* hexagonal TiCrGaC (P-6m2): DFT-r2SCAN nearest neighbours (Cr–C) 2.00 Å, nearest neighbours (Ti–C) 2.11 Å, nearest neighbours (Cr–Ga) 2.72 Å, nearest neighbours (Ti–Ga) 2.80 Å
* tetragonal LaSc2Pd (P4/mmm): DFT-r2SCAN nearest neighbours (Sc–Pd) 2.86 Å, nearest neighbours (La–La) 3.41 Å
* tetragonal BaPt2O4 (I41/a): DFT-r2SCAN nearest neighbours (Pt–O) 1.96 Å, nearest neighbours (Ba–O) 2.68 Å
* orthorhombic DyAsSe (Pnma): DFT-r2SCAN nearest neighbours (As–As) 2.56 Å, nearest neighbours (Dy–Se) 2.88 Å
* tetragonal Ba2AuIn12 (P4/nbm): DFT-r2SCAN nearest neighbours (In–In) 2.86 Å, nearest neighbours (Au–In) 2.88 Å, nearest neighbours (Ba–In) 3.65 Å
* orthorhombic Y2ScRhAl3Si2 (Amm2): DFT-r2SCAN nearest neighbours (Rh–Al) 2.60 Å, nearest neighbours (Al–Si) 2.62 Å, nearest neighbours (Sc–Rh) 2.73 Å, nearest neighbours (Y–Rh) 2.88 Å
* CaLaY2As4 (P2/m): r2SCAN+rVV10 nearest neighbours (Y–As) 2.91 Å, nearest neighbours (Ca–As) 3.02 Å, nearest neighbours (La–As) 3.03 Å
* cubic Sr2MgSn (Fm-3m): DFT-r2SCAN nearest neighbours (Sr–Mg) 3.52 Å, nearest neighbours (Sr–Sn) 3.52 Å
* trigonal RbLiPaCl6 (P-31c): r2SCAN+rVV10 nearest neighbours (Li–Cl) 2.58 Å, nearest neighbours (Pa–Cl) 2.65 Å, nearest neighbours (Rb–Cl) 3.23 Å
* cubic Mg8Rh4B (Fd-3m): DFT-r2SCAN nearest neighbours (Rh–B) 2.01 Å, nearest neighbours (Mg–B) 2.63 Å, nearest neighbours (Mg–Rh) 2.71 Å
* tetragonal Mg2MnPd9 (P4/mmm): DFT-r2SCAN nearest neighbours (Mn–Pd) 2.75 Å, nearest neighbours (Pd–Pd) 2.75 Å, nearest neighbours (Mg–Pd) 2.77 Å
* tetragonal ScCuAg (I4mm): DFT-r2SCAN nearest neighbours (Cu–Ag) 2.78 Å, nearest neighbours (Sc–Cu) 2.78 Å
* orthorhombic CdPuO4 (Cmmm): DFT-r2SCAN nearest neighbours (Pu–O) 1.90 Å, nearest neighbours (Cd–O) 2.21 Å
* tetragonal GdCo2Si2 (I4/mmm): DFT-r2SCAN nearest neighbours (Co–Si) 2.26 Å, nearest neighbours (Gd–Si) 3.02 Å
* monoclinic Ba3RhZn3 (C2/m): DFT-r2SCAN nearest neighbours (Rh–Zn) 2.58 Å, nearest neighbours (Zn–Zn) 2.76 Å, nearest neighbours (Ba–Zn) 3.24 Å
* Y3Pt3Si2 (Pnma): DFT-r2SCAN nearest neighbours (Pt–Si) 2.38 Å, nearest neighbours (Y–Pt) 2.90 Å
* rhombohedral FrUCl6 (R-3m): r2SCAN+U nearest neighbours (U–Cl) 2.53 Å, nearest neighbours (Fr–Cl) 3.79 Å
* monoclinic CrFe2SnC (C2/m): DFT-r2SCAN nearest neighbours (Fe–C) 1.97 Å, nearest neighbours (Cr–C) 2.05 Å, nearest neighbours (Cr–Sn) 2.72 Å
* monoclinic KCdBr2F (P21/m): r2SCAN+rVV10 nearest neighbours (Cd–F) 2.15 Å, nearest neighbours (K–F) 2.52 Å, nearest neighbours (Cd–Br) 2.76 Å
* C18H32N8O2 (P-1): r2SCAN+rVV10 nearest neighbours (H–N) 1.05 Å, nearest neighbours (C–H) 1.09 Å, nearest neighbours (C–O) 1.22 Å, nearest neighbours (N–N) 1.33 Å, nearest neighbours (C–N) 1.34 Å
* orthorhombic CaCoPt2Si2 (Cmmm): DFT-r2SCAN nearest neighbours (Co–Si) 2.26 Å, nearest neighbours (Pt–Si) 2.50 Å, nearest neighbours (Ca–Si) 3.07 Å
* C15H15ClN2O3 (P-1): r2SCAN+rVV10 nearest neighbours (H–N) 1.03 Å, nearest neighbours (C–H) 1.08 Å, nearest neighbours (C–O) 1.21 Å, nearest neighbours (C–N) 1.34 Å, nearest neighbours (C–C) 1.38 Å, nearest neighbours (C–Cl) 1.73 Å
* hexagonal Hf2ZnN (P63/mmc): DFT-r2SCAN nearest neighbours (Hf–N) 2.23 Å, nearest neighbours (Hf–Zn) 2.90 Å
* monoclinic SrCa2Si6 (C2/m): DFT-r2SCAN nearest neighbours (Si–Si) 2.39 Å, nearest neighbours (Ca–Si) 3.02 Å, nearest neighbours (Sr–Si) 3.12 Å
* monoclinic RbTl3U2S6 (C2/m): r2SCAN+rVV10 nearest neighbours (U–S) 2.51 Å, nearest neighbours (Tl–S) 2.96 Å, nearest neighbours (Rb–S) 3.17 Å
* tetragonal Ag2GaGeSe4 (I-4): r2SCAN+rVV10 nearest neighbours (Ga–Se) 2.42 Å, nearest neighbours (Ge–Se) 2.54 Å, nearest neighbours (Ag–Se) 2.62 Å
* monoclinic Tl2B2Se7 (C2/c): r2SCAN+rVV10 nearest neighbours (B–Se) 2.04 Å, nearest neighbours (Tl–Se) 3.25 Å
* rhombohedral RbMnP3O9 (R3): r2SCAN+U nearest neighbours (P–O) 1.49 Å, nearest neighbours (Mn–O) 2.16 Å, nearest neighbours (Rb–O) 2.90 Å
* orthorhombic Nb2CoB2 (Immm): DFT-r2SCAN nearest neighbours (B–B) 1.87 Å, nearest neighbours (Co–B) 2.14 Å, nearest neighbours (Nb–B) 2.41 Å
* orthorhombic LaPd2Au2Zn (Cmmm): DFT-r2SCAN nearest neighbours (Au–Zn) 2.67 Å, nearest neighbours (Pd–Zn) 2.68 Å, nearest neighbours (La–Au) 3.09 Å
* orthorhombic CuNiGeS4 (Imma): DFT-r2SCAN nearest neighbours (Cu–S) 2.25 Å, nearest neighbours (Ni–S) 2.30 Å, nearest neighbours (Ge–S) 2.36 Å
* orthorhombic ErCuS2 (Pnma): DFT-r2SCAN nearest neighbours (Cu–S) 2.29 Å, nearest neighbours (Er–S) 2.63 Å